DFT results

## hexagonal GaN, manganese–tin complex (Mn_Ga–Sn_Ga), charge +1, spin 2, about C1 symmetry, nucleus: Mn with 4 N at 1.94 to 2.06 Å, part of the defect and with the most spin
HSE06 results
remark: transition-metal guests' couplings missed their lab check; the orbital term is left out, and may be large
⁵⁵Mn Fermi contact parameter: -92.6 MHz
uniaxial hyperfine parameter b of manganese-55 (defined by A∥ = a + 2b): 23.7 MHz